| crystal | space group | theory | net moment [μB/atom] |
|---|---|---|---|
| monoclinic C3 Sc2 V2 | #12 | DFT (r2SCAN) | 0.00 |
| Y2FeCo2 | Immm | DFT (r2SCAN) | 0.00 |